{"compound": "NiPdTl12", "space_group": "I4/mmm", "method": "HSE06", "remark": "doubtful: the cell and its end members may not have kept one structure", "mixing enthalpy with respect to P4/mmm PdTl6 and P4/mmm NiTl6 [meV/atom]": 0.433}